According to DFT-PBE, the (010) surface of Pb2Bi2Te5 (space group Cm) (6.3 Å film) has an ionization potential of 4.19 eV.
According to HSE06@PBE, the (10-10) InGaS3 surface (space group No. 155) (5.5 Å film) has an ionization potential of 7.12 eV.
At the RPBE level, the (010) InGaAlAs3 surface (space group No. 44) (4.2 Å film) shows an ionization potential of 5.14 eV.
At the PBE+D3(BJ) level, a nanosheet of BiSbTe3 (space group No. 160) (1 layer) shows an ionization potential of 5.10 eV.
At the DFT (LDA) level, the (110) MgWO4 surface (space group No. 141) (9.5 Å film) shows an ionization potential of 7.58 eV.
According to DFT (LDA), a sheet of SbInSeTe2 (space group R3m) (2 layers) (remark: doubtful) has an ionization potential of 4.61 eV.
According to DFT-PBEsol, the (100) Sr2ZrTiO6 surface (space group No. 87) (11.2 Å film) has an ionization potential of 6.18 eV.
At the DFT-PBEsol level, the (11-20) TlYS2 surface (space group No. 166) (5.9 Å film) shows an ionization potential of 4.22 eV.
According to LAK, the (110) surface of HfSiTe4 (space group Cmc21) (7.6 Å film) has an ionization potential of 4.81 eV.
At the DFT-r2SCAN level, the (11-20) Al2PAs surface (space group No. 160) (5.9 Å film) shows an ionization potential of 5.65 eV.
At the DFT-PBEsol level, the (001) CaO surface (14.3 Å film) shows an ionization potential of 4.11 eV.
According to PW91, the (11-20) PdPtTe2 surface (space group No. 160) (4.0 Å film) has an ionization potential of 5.23 eV.
According to HSEsol, the (010) Al5PAs3Sb surface (space group No. 44) (6.1 Å film) (remark: doubtful: the cell's symmetry or starting geometry may have kept it from a lower structure) has an ionization potential of 5.40 eV.
According to DFT-r2SCAN, the (11-20) Hg2SeTe surface (space group No. 156) (4.4 Å film) has an ionization potential of 5.37 eV.
At the DFT (LDA) level, the (110) Ca3BN3 surface (space group No. 123) (5.1 Å film) shows an ionization potential of 3.24 eV.
According to DFT (LDA), the (11-20) surface of LiGaSe2 (space group R3m) (6.1 Å film) has an ionization potential of 6.03 eV.